- Sc3Bi in Pm-3m: DFT (r2SCAN) theoretical density 5.97 g/cm³, ΔE vs. competing phases 88 meV atom⁻¹, E_coh per atom 4.00 eV atom⁻¹, electronic DOS g(EF) 0.70 per eV per atom
- Bi2VO5 in I4mm: r2SCAN+rVV10 theoretical density 8.26 g/cm³, E_coh per atom 4.87 eV atom⁻¹
- LuMgIrPd in F-43m: DFT (PBE) theoretical density 11.62 g/cm³, ΔE vs. competing phases 67 meV atom⁻¹, E_coh per atom 4.92 eV atom⁻¹, electronic DOS g(EF) 0.31 per eV per atom
- Mn6Pd6Ge5 in P-62m: DFT (PBE) theoretical density 8.56 g/cm³, ΔE vs. competing phases 79 meV atom⁻¹, E_coh per atom 4.03 eV atom⁻¹, electronic DOS g(EF) 0.46 per eV per atom
- Cs2SrPt2 in Ibam: DFT (PBE) theoretical density 5.79 g/cm³, ΔE vs. competing phases 326 meV atom⁻¹, E_coh per atom 3.01 eV atom⁻¹
- MnCr2S4 (manganese thiochromite) in C2/m: DFT (r2SCAN) theoretical density 3.91 g/cm³, ΔE vs. competing phases 32 meV atom⁻¹, E_coh per atom 4.22 eV atom⁻¹
- TlCl2 in I-42m: r2SCAN+rVV10 theoretical density 4.68 g/cm³, ΔE vs. competing phases 41 meV atom⁻¹, E_coh per atom 2.67 eV atom⁻¹; vs measured: TlCl2 (scheelite type, I41/a): density = 4.64 g/cm³
- Fe3VO6 in R32: r2SCAN+U theoretical density 5.12 g/cm³
- low-cristobalite aluminium phosphate in C222_1: DFT (r2SCAN) theoretical density 2.30 g/cm³, ΔE vs. competing phases 7 meV atom⁻¹, E_coh per atom 5.91 eV atom⁻¹; vs measured: density = 2.28 g/cm³ (orthorhombic (pseudotetragonal), calculated from X-ray cell)
- HfCo2Be3 in P6/mmm: DFT (PBE) theoretical density 8.10 g/cm³, ΔE vs. competing phases -10 meV atom⁻¹, E_coh per atom 4.94 eV atom⁻¹, electronic DOS g(EF) 0.91 per eV per atom
- CuAu-ordered CuInS2 in P-4m2: DFT (PBE) theoretical density 4.61 g/cm³, ΔE vs. competing phases -71 meV atom⁻¹, E_coh per atom 3.48 eV atom⁻¹, electronic DOS g(EF) 0.005 per eV per atom; vs measured: CuInS2 (chalcopyrite, I-42d): density = 4.75 g/cm³
- Ca3InGeI5 in P3m1: optB86b-vdW theoretical density 4.27 g/cm³
- SrYPd6 in Fm-3m: DFT (r2SCAN) theoretical density 9.49 g/cm³, E_coh per atom 4.42 eV atom⁻¹, electronic DOS g(EF) 0.579 per eV per atom
- NdMnNiGe2 in Cccm: DFT (r2SCAN) theoretical density 7.56 g/cm³, ΔE vs. competing phases 23 meV atom⁻¹, electronic DOS g(EF) 0.44 per eV per atom
- HgCl (mercury(I) chloride) in P6_2: r2SCAN+rVV10 theoretical density 7.32 g/cm³, E_coh per atom 1.74 eV atom⁻¹; vs measured: Hg2Cl2 (I4/mmm): density = 7.15 g/cm³ (298 K), cohesive energy = 631.21 kJ/mol (enthalpy of atomisation at 298.15 K)
- Sr2FeRuO6 in P4/mbm: DFT (r2SCAN) theoretical density 5.99 g/cm³, ΔE vs. competing phases 26 meV atom⁻¹, E_coh per atom 5.36 eV atom⁻¹, electronic DOS g(EF) 0.16 per eV per atom